{"formula": "AlGa2InO6", "sg": "R3, No. 146", "case": "neutral Al-on-Ga antisite (Al(Ga)) (site 2 of 2), 40 atoms per supercell, pure elements as reference", "xc": "revPBE+D3(BJ)", "remark": "doubtful: it includes the strain energy of another functional's geometry", "formation energy [eV]": -2.98}
{"formula": "rock-salt lead monotelluride", "sg": "Fm-3m, No. 225", "case": "neutral Te vacancy (V(Te)), 32-site supercell, μ_Te at the Te-rich limit", "xc": "DFT-PBEsol", "remark": "doubtful", "formation energy [eV]": 2.04}
{"formula": "NiAs-type nickel monotelluride", "sg": "P63/mmc, No. 194", "case": "neutral Ni vacancy (V(Ni)), in-plane strain: +0.5% biaxial, plane: (0001), cell size: 32 atoms, μ_Te at the Te-rich limit", "xc": "DFT-r2SCAN", "formation energy [eV]": -0.46}
{"formula": "WCrB8", "sg": "C2/m", "case": "neutral B vacancy (site 3 of 4), 30-atom cell, from the pure elements", "xc": "DFT-PBEsol", "remark": "doubtful: it includes the strain energy of another functional's geometry", "formation energy [eV]": 2.97}
{"formula": "NbMoS4", "sg": "P-6m2", "case": "neutral Nb-on-Mo antisite, 24-atom cell, from the pure elements", "xc": "PET-MAD-S 1.6 (machine-learned potential)", "remark": "doubtful: it includes the strain energy of another functional's geometry", "formation energy [eV]": -0.74}
{"formula": "MoN3Nb2", "sg": "P-6m2, No. 187", "case": "neutral Nb-on-Mo antisite (Nb(Mo)), 24 atoms per supercell, pure elements as reference", "xc": "MACE-MPA-0 (machine-learned potential)", "formation energy [eV]": -1.22}
{"formula": "Sc2GaAlO6", "sg": "R3", "case": "neutral Al vacancy, 40-atom cell, from the pure elements", "xc": "DFT-r2SCAN", "formation energy [eV]": 13.13}
{"formula": "GeSi2", "sg": "P-3m1", "case": "neutral Si-on-Ge antisite, under +1% of biaxial strain in the (0001) plane ({111} on the underlying cubic axes), 24-atom cell, Si-rich", "xc": "rSCAN", "formation energy [eV]": 0.06}
{"formula": "HfTiSi4", "sg": "Amm2", "case": "neutral Si vacancy (site 3 of 4), 30-atom cell, from the pure elements", "xc": "DFT-PBE", "remark": "doubtful: it includes the strain energy of another functional's geometry", "formation energy [eV]": 1.30}
{"formula": "B2 ruthenium monoaluminide", "case": "neutral Ru-on-Al antisite (Ru(Al)), 32-site supercell, μ_Al at the Al-rich limit", "xc": "DFT-PBE", "formation energy [eV]": 3.67}
{"formula": "MgZnO2", "sg": "Pmn21", "case": "neutral Mg vacancy, under +0.8% of biaxial strain in the (001) plane ({0001} on the underlying hexagonal axes), 32-atom cell, from the pure elements", "xc": "DFT-PBEsol", "remark": "doubtful: it includes the strain energy of another functional's geometry", "formation energy [eV]": 8.32}
{"formula": "CdCuMg4O6", "sg": "P2/m, No. 10", "case": "neutral O vacancy (V(O)) (site 4 of 4), 24 atoms per supercell, pure elements as reference", "xc": "SevenNet-0 (machine-learned potential)", "formation energy [eV]": 4.58}
{"formula": "CdHgSe2", "sg": "P1, No. 1", "case": "neutral Se vacancy (V(Se)) (site 6 of 6), 24 atoms per supercell, pure elements as reference", "xc": "DFT-PBEsol", "formation energy [eV]": 2.04}
{"formula": "AlGa5P6", "sg": "Pm, No. 6", "case": "neutral Ga self-interstitial (Ga(i)), 24 atoms per supercell, pure elements as reference", "xc": "DFT-r2SCAN", "remark": "doubtful: it includes the strain energy of another functional's geometry", "formation energy [eV]": 4.40}
{"formula": "zinc-blende indium mononitride", "case": "neutral N self-interstitial (N(i)), 32-site supercell, μ_N at the N-rich limit", "xc": "SevenNet-l3i5 (machine-learned potential)", "formation energy [eV]": 2.42}
{"formula": "GeO8SiSn2", "sg": "Cmmm, No. 65", "case": "neutral O vacancy (V(O)) (next to 1 Ge and 2 Sn), 24 atoms per supercell, pure elements as reference", "xc": "MACE-MPA-0 (machine-learned potential)", "formation energy [eV]": 4.38}